Simulation summary

We ran HSE06 ΔSCF on r2SCAN+rVV10 geometries on a surface Al atom (bonded to 3 N and F; 1.8 Å below the adsorbate-free surface's top heavy atom; one of 2 alike) beside intact adsorbed EtOH on AlN(0001), with three F for every four top Al atoms (coverage 1.00 per nm²) (remark: its lab check passed, but had no case like this; the slab has an unscreened polarization field; the slab's own field lowers the top's lines by roughly 0.55 eV against the substrate's; a bond of the surface opens) and found that its XPS chemical shift of Al 2p3/2 from the substrate component is 1.04 eV.